Simulation summary

| Formula | Symmetry | Case | Method | Ionization potential (IP) [eV] | expt. |
|---|---|---|---|---|---|
| R-diniobium pentoxide (001) | - | top layer O, then Nb, from the bulk band edges | DFT-r2SCAN | 8.64 | Nb2O5 (phase not stated): ionisation energy = 7.79 eV |
| chalcopyrite ZnGeAs2 | I-42d | (001) surface, ending in half a plane of As over ZnGe, from the bulk band edges | DFT-HSE06 | 5.29 | - |